DFT results

MS2 gives CuNiAl12 (R-3, rhombohedral) (remark: doubtful: it includes the strain energy of another functional's geometry) an energy of mixing from NiAl6 and CuAl6 in the R-3 structure of 0.055 meV/atom.

r2SCAN gives a neutral Mg antisite on the Ga site in MgPdGa (I4mm, tetragonal) (27-atom host supercell) a mean outward shift of the defect site's first shell of neighbours of 0.013 Å and a largest shift of a host atom of 0.111 Å.